Relaxed structures from a DFT study of the reaction Si-H* + Zr(NEtMe)4 → Si-Zr(NEtMe)3* + HNEtMe (ligand exchange on a hydrogen-ended surface) on Si(100)-(2×1), with one H on each dimer atom

They can include metastable forms, forms that only their symmetry keeps from distorting, and reference structures, such as a clean host or a free molecule. Many lattices were held, and may come from another functional. Learned potentials proposed many of the starting structures, and made any amorphous part.

A slab (9 C, 47 H, 3 N, 56 Si and 1 Zr atoms), relaxed in r2SCAN+rVV10 with the first 32 atoms held:
116
Lattice="10.8715 0 0 0 10.8715 0 0 0 30" pbc="T T F"
H 0.806 0.806 6.005
H 6.239 0.804 6
H 1.912 1.912 6.005
H 7.35 1.914 6
H 3.524 3.524 6.005
H 8.957 3.522 6
H 4.63 4.63 6.005
H 10.068 4.632 6
H 0.804 6.239 6
H 6.242 6.242 6.005
H 7.348 7.348 6.005
H 1.914 7.35 6
H 3.522 8.957 6
H 8.959 8.959 6.005
H 4.632 10.068 6
H 10.066 10.066 6.005
Si 0 0 6.928
Si 5.436 0 6.928
Si 2.718 2.718 6.928
Si 8.154 2.718 6.928
Si 0 5.436 6.928
Si 5.436 5.436 6.928
Si 2.718 8.154 6.928
Si 8.154 8.154 6.928
Si 4.077 1.359 8.287
Si 9.513 1.359 8.287
Si 1.359 4.077 8.287
Si 6.795 4.077 8.287
Si 4.077 6.795 8.287
Si 9.513 6.795 8.287
Si 1.359 9.513 8.287
Si 6.795 9.513 8.287
Si 8.128 0.026 9.64
Si 5.461 2.693 9.642
Si 10.85 2.74 9.642
Si 8.177 5.411 9.643
Si 2.697 5.457 9.642
Si 0.021 8.132 9.64
Si 5.411 8.177 9.641
Si 2.745 10.847 9.644
Si 1.361 1.357 10.914
Si 4.079 4.073 10.916
Si 6.793 6.794 10.913
Si 9.511 9.517 10.909
Si 6.794 1.36 11.086
Si 9.511 4.07 11.083
Si 1.361 6.796 11.075
Si 4.083 9.514 11.087
Si 10.866 0.005 12.224
Si 2.719 2.716 12.231
Si 5.44 5.431 12.231
Si 8.143 8.167 12.218
Si 8.16 2.707 12.492
Si 0 5.437 12.47
Si 2.716 8.156 12.477
Si 5.448 10.867 12.495
Si 9.574 1.249 13.732
Si 4 1.43 13.726
Si 1.431 4.002 13.715
Si 6.725 4.149 13.73
Si 4.153 6.72 13.713
Si 9.435 6.886 13.686
Si 6.912 9.458 13.741
Si 1.269 9.585 13.71
Si 2.193 0.505 14.924
Si 0.495 2.209 14.92
Si 4.916 3.233 14.933
Si 3.217 4.937 14.932
Si 7.656 5.963 14.911
Si 5.949 7.652 14.915
Si 10.331 8.679 14.914
Si 8.639 10.403 15.068
H 2.536 0.123 16.328
H 0.148 2.572 16.327
H 5.273 2.865 16.338
H 2.845 5.309 16.331
H 8.054 5.641 16.314
H 5.58 7.978 16.326
H 10.757 8.199 16.263
H 5.743 10.572 16.496
H 7.575 2.358 16.835
H 8.86 3.528 16.969
H 4.629 0.737 17.395
C 5.287 10.732 17.488
C 8.214 2.877 17.58
H 4.657 9.851 17.691
Zr 8.214 0.086 17.786
H 6.721 4.414 17.889
H 0.012 10.731 18.002
H 7.371 7.596 18.236
H 0.437 9.027 18.171
N 9.032 1.883 18.268
N 6.302 0.056 18.504
C 7.316 3.716 18.482
C 10.716 9.835 18.621
H 10.659 3.165 18.655
N 9.302 9.493 18.678
H 6.633 3.074 19.046
H 9.742 7.487 19.012
C 10.013 2.436 19.169
H 7.907 4.305 19.189
C 7.629 7.78 19.284
C 9.063 8.263 19.405
H 10.651 1.643 19.565
H 0.255 10.046 19.621
H 6.924 8.516 19.677
C 5.746 0.33 19.809
H 5.089 1.218 19.766
H 7.494 6.845 19.834
H 9.556 2.948 20.029
H 5.094 10.363 20.112
H 9.334 8.391 20.468
H 7.46 1.388 20.609
C 6.821 0.537 20.863
H 7.459 10.523 20.951
H 6.372 0.728 21.84

A slab (9 C, 47 H, 3 N, 56 Si and 1 Zr atoms), relaxed in r2SCAN+rVV10 with the first 32 atoms held:
116
Lattice="10.8715 0 0 0 10.8715 0 0 0 30" pbc="T T F"
H 0.806 0.806 6.005
H 6.239 0.804 6
H 1.912 1.912 6.005
H 7.35 1.914 6
H 3.524 3.524 6.005
H 8.957 3.522 6
H 4.63 4.63 6.005
H 10.068 4.632 6
H 0.804 6.239 6
H 6.242 6.242 6.005
H 7.348 7.348 6.005
H 1.914 7.35 6
H 3.522 8.957 6
H 8.959 8.959 6.005
H 4.632 10.068 6
H 10.066 10.066 6.005
Si 0 0 6.928
Si 5.436 0 6.928
Si 2.718 2.718 6.928
Si 8.154 2.718 6.928
Si 0 5.436 6.928
Si 5.436 5.436 6.928
Si 2.718 8.154 6.928
Si 8.154 8.154 6.928
Si 4.077 1.359 8.287
Si 9.513 1.359 8.287
Si 1.359 4.077 8.287
Si 6.795 4.077 8.287
Si 4.077 6.795 8.287
Si 9.513 6.795 8.287
Si 1.359 9.513 8.287
Si 6.795 9.513 8.287
Si 8.129 0.026 9.64
Si 5.461 2.693 9.642
Si 10.849 2.74 9.642
Si 8.177 5.411 9.644
Si 2.697 5.458 9.641
Si 0.021 8.132 9.64
Si 5.411 8.176 9.641
Si 2.744 10.848 9.644
Si 1.358 1.358 10.915
Si 4.078 4.074 10.915
Si 6.793 6.796 10.914
Si 9.511 9.517 10.91
Si 6.795 1.359 11.086
Si 9.51 4.07 11.084
Si 1.361 6.796 11.076
Si 4.083 9.514 11.087
Si 10.864 0.006 12.227
Si 2.717 2.716 12.229
Si 5.438 5.431 12.23
Si 8.143 8.169 12.22
Si 8.161 2.704 12.494
Si 0 5.438 12.47
Si 2.715 8.157 12.478
Si 5.45 10.866 12.495
Si 9.571 1.244 13.74
Si 3.999 1.429 13.721
Si 1.43 4.002 13.715
Si 6.723 4.147 13.726
Si 4.153 6.721 13.714
Si 9.437 6.887 13.688
Si 6.913 9.46 13.746
Si 1.269 9.586 13.711
Si 2.196 0.506 14.924
Si 0.495 2.209 14.923
Si 4.913 3.232 14.928
Si 3.216 4.937 14.931
Si 7.654 5.961 14.904
Si 5.95 7.652 14.916
Si 10.333 8.68 14.917
Si 8.634 10.402 15.087
H 2.55 0.126 16.327
H 0.148 2.574 16.33
H 5.265 2.859 16.333
H 2.845 5.308 16.331
H 8.05 5.632 16.305
H 5.591 7.973 16.333
H 10.768 8.198 16.262
H 5.815 10.55 16.585
H 7.556 2.382 16.791
H 8.813 3.579 16.955
H 4.694 0.749 17.438
C 8.166 2.915 17.552
C 5.328 10.729 17.561
H 4.673 9.863 17.74
Zr 8.197 0.128 17.816
H 6.653 4.44 17.831
H 0.082 10.723 17.896
H 8.728 7.049 18.229
H 0.422 9.019 18.167
N 8.987 1.941 18.26
C 7.23 3.734 18.434
N 6.315 0.036 18.609
H 10.604 3.234 18.643
C 10.788 9.891 18.598
N 9.364 9.672 18.804
H 10.379 7.073 18.862
H 6.53 3.079 18.96
C 9.327 7.203 19.13
C 9.958 2.509 19.162
H 7.789 4.312 19.173
H 0.421 10.152 19.541
H 10.595 1.72 19.569
C 9.056 8.586 19.718
H 5.098 1.295 19.766
C 5.733 0.398 19.883
H 9.07 6.426 19.855
H 9.494 3.03 20.013
H 7.996 8.656 19.985
H 5.054 10.466 20.218
H 7.451 1.471 20.645
H 9.633 8.713 20.65
C 6.788 0.653 20.944
H 7.404 10.636 21.108
H 6.322 0.922 21.895

A slab (9 C, 47 H, 3 N, 56 Si and 1 Zr atoms), relaxed in r2SCAN+rVV10 with the first 32 atoms held:
116
Lattice="10.8715 0 0 0 10.8715 0 0 0 30" pbc="T T F"
H 0.806 0.806 6.005
H 6.239 0.804 6
H 1.912 1.912 6.005
H 7.35 1.914 6
H 3.524 3.524 6.005
H 8.957 3.522 6
H 4.63 4.63 6.005
H 10.068 4.632 6
H 0.804 6.239 6
H 6.242 6.242 6.005
H 7.348 7.348 6.005
H 1.914 7.35 6
H 3.522 8.957 6
H 8.959 8.959 6.005
H 4.632 10.068 6
H 10.066 10.066 6.005
Si 0 0 6.928
Si 5.436 0 6.928
Si 2.718 2.718 6.928
Si 8.154 2.718 6.928
Si 0 5.436 6.928
Si 5.436 5.436 6.928
Si 2.718 8.154 6.928
Si 8.154 8.154 6.928
Si 4.077 1.359 8.287
Si 9.513 1.359 8.287
Si 1.359 4.077 8.287
Si 6.795 4.077 8.287
Si 4.077 6.795 8.287
Si 9.513 6.795 8.287
Si 1.359 9.513 8.287
Si 6.795 9.513 8.287
Si 8.128 0.027 9.639
Si 5.46 2.693 9.643
Si 10.849 2.74 9.641
Si 8.177 5.41 9.644
Si 2.698 5.457 9.641
Si 0.022 8.132 9.64
Si 5.41 8.177 9.64
Si 2.744 10.848 9.645
Si 1.358 1.358 10.916
Si 4.078 4.075 10.917
Si 6.791 6.796 10.91
Si 9.51 9.518 10.908
Si 6.794 1.358 11.087
Si 9.511 4.068 11.084
Si 1.363 6.796 11.075
Si 4.083 9.513 11.088
Si 10.861 0.006 12.227
Si 2.716 2.718 12.231
Si 5.44 5.434 12.231
Si 8.141 8.168 12.215
Si 8.16 2.702 12.494
Si 0.002 5.435 12.467
Si 2.717 8.155 12.48
Si 5.45 10.863 12.497
Si 9.568 1.243 13.743
Si 3.999 1.43 13.721
Si 1.429 4.003 13.719
Si 6.726 4.148 13.724
Si 4.156 6.722 13.719
Si 9.435 6.883 13.677
Si 6.917 9.456 13.746
Si 1.266 9.585 13.708
Si 2.19 0.508 14.915
Si 0.492 2.209 14.925
Si 4.918 3.233 14.926
Si 3.219 4.936 14.933
Si 7.664 5.955 14.907
Si 5.959 7.646 14.921
Si 10.328 8.672 14.908
Si 8.633 10.401 15.094
H 10.769 8.173 16.245
H 2.535 0.132 16.316
H 0.151 2.563 16.338
H 5.281 2.866 16.329
H 2.851 5.307 16.334
H 8.075 5.626 16.305
H 5.606 7.965 16.339
H 5.785 10.604 16.379
H 7.68 2.348 16.834
H 4.592 0.784 17.148
H 8.955 3.486 17.165
H 0.061 10.315 17.282
C 5.227 10.774 17.318
H 4.571 9.9 17.454
C 8.213 2.85 17.674
Zr 8.072 0.09 17.824
H 6.696 4.393 17.751
H 1.36 9.757 18.322
C 0.324 10.102 18.326
N 6.13 0.099 18.432
C 7.205 3.707 18.432
H 10.484 8.074 18.439
N 8.886 1.832 18.477
N 8.872 9.355 18.81
H 0.284 0.17 18.881
H 6.449 3.077 18.91
C 10.288 9.044 18.926
H 8.241 7.343 18.951
H 10.537 2.971 19.131
H 7.695 4.31 19.201
C 8.069 8.316 19.436
H 7.005 8.55 19.358
H 4.828 1.322 19.538
C 9.714 2.358 19.533
C 5.444 0.413 19.666
H 4.732 10.473 19.9
H 10.544 8.904 19.99
H 10.15 1.539 20.11
H 9.151 2.985 20.239
H 8.323 8.2 20.502
H 7.088 1.43 20.641
C 6.403 0.598 20.829
H 7.003 10.569 20.987
H 5.854 0.808 21.75

A slab (9 C, 47 H, 3 N, 56 Si and 1 Zr atoms), relaxed in r2SCAN+rVV10 with the first 32 atoms held:
116
Lattice="10.8715 0 0 0 10.8715 0 0 0 30" pbc="T T F"
H 0.806 0.806 6.006
H 6.239 0.804 6
H 1.912 1.912 6.006
H 7.35 1.914 6
H 3.524 3.524 6.006
H 8.957 3.522 6
H 4.63 4.63 6.006
H 10.068 4.632 6
H 0.804 6.239 6
H 6.242 6.242 6.006
H 7.348 7.348 6.006
H 1.914 7.35 6
H 3.522 8.957 6
H 8.959 8.959 6.006
H 4.632 10.068 6
H 10.066 10.066 6.006
Si 0 0 6.928
Si 5.436 0 6.928
Si 2.718 2.718 6.928
Si 8.154 2.718 6.928
Si 0 5.436 6.928
Si 5.436 5.436 6.928
Si 2.718 8.154 6.928
Si 8.154 8.154 6.928
Si 4.077 1.359 8.287
Si 9.513 1.359 8.287
Si 1.359 4.077 8.287
Si 6.795 4.077 8.287
Si 4.077 6.795 8.287
Si 9.513 6.795 8.287
Si 1.359 9.513 8.287
Si 6.795 9.513 8.287
Si 8.13 0.024 9.642
Si 5.465 2.69 9.64
Si 10.848 2.742 9.642
Si 8.177 5.41 9.645
Si 2.696 5.459 9.64
Si 0.02 8.135 9.642
Si 5.413 8.176 9.643
Si 2.741 10.848 9.647
Si 1.351 1.357 10.918
Si 4.084 4.075 10.907
Si 6.797 6.797 10.916
Si 9.509 9.516 10.918
Si 6.797 1.356 11.087
Si 9.51 4.069 11.088
Si 1.36 6.799 11.075
Si 4.081 9.513 11.087
Si 10.852 0.012 12.239
Si 2.725 2.716 12.215
Si 5.439 5.434 12.226
Si 8.146 8.162 12.233
Si 8.161 2.7 12.499
Si 10.87 5.444 12.471
Si 2.712 8.156 12.481
Si 5.452 10.859 12.493
Si 4.003 1.429 13.71
Si 1.44 4.009 13.694
Si 6.724 4.148 13.717
Si 4.153 6.719 13.715
Si 9.441 6.885 13.711
Si 1.263 9.59 13.711
Si 9.556 1.241 13.77
Si 6.912 9.456 13.752
Si 2.195 0.514 14.909
Si 0.511 2.22 14.896
Si 4.921 3.228 14.917
Si 3.221 4.93 14.928
Si 7.654 5.946 14.919
Si 5.954 7.642 14.917
Si 10.332 8.693 14.932
Si 8.607 10.397 15.125
H 2.52 0.163 16.323
H 0.244 2.623 16.309
H 5.288 2.84 16.31
H 2.844 5.297 16.328
H 8.023 5.598 16.328
H 5.604 7.947 16.336
H 10.81 8.228 16.269
H 5.571 0.476 16.74
H 4.582 9.887 16.703
H 8.319 3.246 16.78
H 9.375 1.942 17.281
C 5.092 10.585 17.381
C 8.645 2.679 17.671
Zr 7.814 10.857 17.822
H 4.322 0.24 17.968
H 10.234 4.064 18.132
H 8.958 8.328 18.106
N 7.523 1.944 18.238
H 6.202 3.592 18.178
N 6.062 9.909 18.229
H 0.678 0.928 18.307
H 4.798 8.267 18.5
H 10.657 8.591 18.458
C 9.364 3.623 18.626
C 6.493 2.76 18.837
C 9.645 8.792 18.83
H 8.708 4.442 18.932
H 1.281 10.242 18.884
H 5.603 2.155 19.029
N 9.373 10.214 18.958
C 5.425 8.946 19.102
C 0.791 0.297 19.194
H 7.033 7.512 19.247
H 9.703 3.1 19.525
C 10.304 0.031 19.838
H 6.817 3.192 19.794
H 9.515 8.267 19.789
H 4.731 9.473 19.78
H 1.458 0.808 19.896
C 6.423 8.138 19.905
H 9.85 0.982 20.136
H 7.093 8.794 20.47
H 5.907 7.484 20.611
H 10.439 10.316 20.761

A slab (9 C, 47 H, 3 N, 56 Si and 1 Zr atoms), relaxed in r2SCAN+rVV10 with the first 32 atoms held:
116
Lattice="10.8715 0 0 0 10.8715 0 0 0 30" pbc="T T F"
H 0.806 0.806 6.006
H 6.239 0.804 6
H 1.912 1.912 6.006
H 7.35 1.914 6
H 3.524 3.524 6.006
H 8.957 3.522 6
H 4.63 4.63 6.006
H 10.068 4.632 6
H 0.804 6.239 6
H 6.242 6.242 6.006
H 7.348 7.348 6.006
H 1.914 7.35 6
H 3.522 8.957 6
H 8.959 8.959 6.006
H 4.632 10.068 6
H 10.066 10.066 6.006
Si 0 0 6.928
Si 5.436 0 6.928
Si 2.718 2.718 6.928
Si 8.154 2.718 6.928
Si 0 5.436 6.928
Si 5.436 5.436 6.928
Si 2.718 8.154 6.928
Si 8.154 8.154 6.928
Si 4.077 1.359 8.287
Si 9.513 1.359 8.287
Si 1.359 4.077 8.287
Si 6.795 4.077 8.287
Si 4.077 6.795 8.287
Si 9.513 6.795 8.287
Si 1.359 9.513 8.287
Si 6.795 9.513 8.287
Si 8.128 0.022 9.643
Si 5.463 2.69 9.64
Si 10.851 2.741 9.642
Si 8.177 5.41 9.644
Si 2.694 5.459 9.64
Si 0.021 8.134 9.64
Si 5.415 8.179 9.643
Si 2.744 10.849 9.646
Si 1.358 1.359 10.918
Si 4.079 4.073 10.905
Si 6.8 6.8 10.915
Si 9.508 9.511 10.916
Si 6.791 1.353 11.086
Si 9.511 4.069 11.084
Si 1.36 6.801 11.074
Si 4.088 9.519 11.089
Si 10.852 0.011 12.227
Si 2.73 2.713 12.226
Si 5.431 5.44 12.213
Si 8.155 8.155 12.241
Si 8.155 2.699 12.487
Si 10.87 5.444 12.467
Si 2.718 8.164 12.474
Si 5.453 10.863 12.511
Si 4.002 1.434 13.741
Si 1.439 4.012 13.688
Si 6.714 4.151 13.692
Si 4.153 6.726 13.707
Si 9.449 6.875 13.725
Si 1.27 9.598 13.698
Si 9.556 1.244 13.751
Si 6.925 9.452 13.758
Si 2.171 0.524 14.92
Si 0.488 2.236 14.89
Si 4.921 3.256 14.924
Si 3.213 4.945 14.919
Si 7.65 5.924 14.912
Si 5.956 7.637 14.916
Si 10.359 8.687 14.928
Si 8.647 10.389 15.111
H 2.468 0.149 16.335
H 0.16 2.653 16.284
H 5.311 2.939 16.332
H 2.832 5.315 16.316
H 7.999 5.511 16.307
H 5.592 7.961 16.33
H 10.843 8.273 16.282
H 4.807 10.282 16.264
H 6.064 0.626 16.498
C 5.305 0.022 17.034
H 4.569 0.731 17.438
H 7.895 7.777 17.475
H 9.543 7.227 17.789
Zr 7.896 10.441 17.849
H 10.238 0.742 18.015
N 5.914 10.083 18.068
H 10.007 2.481 18.15
H 4.361 8.685 18.194
C 8.668 7.699 18.258
C 9.775 1.527 18.639
H 5.744 2.301 18.698
N 8.34 1.324 18.764
N 8.985 9.011 18.794
C 4.937 9.36 18.85
H 8.268 7.009 19.014
H 7.959 3.344 19.132
H 4.205 10.078 19.258
H 10.849 8.384 19.508
H 10.28 1.508 19.617
C 7.721 2.358 19.567
H 6.245 7.805 19.591
C 6.217 2.205 19.678
C 9.992 8.995 19.837
C 5.571 8.572 19.978
H 10.368 10.014 19.973
H 5.951 1.227 20.09
H 5.805 2.98 20.329
H 8.174 2.355 20.574
H 4.803 8.077 20.579
H 6.15 9.229 20.634
H 9.095 7.455 21.095
C 9.475 8.476 21.176
H 8.664 9.112 21.54
H 10.275 8.475 21.923
